{"compound": "Mo at the Ir(111)/α-quartz SiO2(0001) coincidence interface with O-terminated SiO2", "system": "substitution at the most compressed Ir site, coverage one solute per 0.83 nm², 13 and 4 surface cells matched, relative rotation 13.9°, SiO2 strained -0.4% and -0.4%", "method": "r2SCAN meta-GGA", "remark": "not checked against measurements; an idealized interface, with no sites tried inside the SiO2; the partner has distorted", "segregation energy from a substitutional site in bulk Ir (negative if bound) [eV]": -0.60}
{"compound": "molybdenum impurity at the CSL Σ9 (114)[1-10] symmetric tilt boundary in fcc iridium", "system": "solute on the Ir site 1.8 Å away from the interface plane, boundary area of 1.25 nm² per solute atom", "method": "r2SCAN meta-GGA", "remark": "this method missed its lab check", "segregation energy from a substitutional site in bulk Ir (negative if bound) [eV]": 0.01}
{"compound": "Al at the coincidence interface of Ir(111) with Ti(0001)", "system": "substituting on the most compressed Ir site, one solute atom per 1.02 nm², matched at 16:13 surface cells, rotated by 13.9°, Ti strained by 2.7% and 2.7%", "method": "r2SCAN meta-GGA", "remark": "not checked against measurements; an idealized interface, with no sites tried inside the Ti; the interface's composition is only metastable; a lower structure may exist", "segregation energy from a substitutional site in bulk Ir (negative if bound) [eV]": 0.02}
{"compound": "Ta at the coincidence interface of Ir(111) with Si-terminated 3C-SiC(111)", "system": "one solute atom per 0.77 nm², matched at 4:3 surface cells, rotated by 30°, SiC strained by 1.9% and 1.9%", "method": "RPBE", "remark": "not checked against measurements; an idealized interface, with no sites tried inside the SiC", "segregation energy from a substitutional site in bulk Ir (negative if bound) (most stable site) [eV]": -0.15}
{"compound": "Ru at the coincidence interface of Ir(111) with bcc Ta(110)", "system": "substituting on the most compressed Ir site, solute coverage 1 atom/0.77 nm², coincidence of 6:5 surface cells, twist angle 19.5°, in-plane strain in Ta of 0.8% and -1.3%", "method": "r2SCAN meta-GGA", "remark": "not checked against measurements; an idealized interface, with no sites tried inside the Ta", "segregation energy from a substitutional site in bulk Ir (negative if bound) [eV]": 0.05}
{"compound": "Ir(111)/double-layer graphene coincidence interface containing Co", "system": "one solute atom in 0.83 nm², cells matched 13:16 at the surfaces, in-plane twist 13.9°, graphene strains -0.5% and -0.5%", "method": "rev-vdW-DF2", "remark": "not checked against measurements; an idealized interface, with no sites tried inside the graphene", "segregation energy from a substitutional site in bulk Ir (negative if bound) (most stable site) [eV]": -0.21}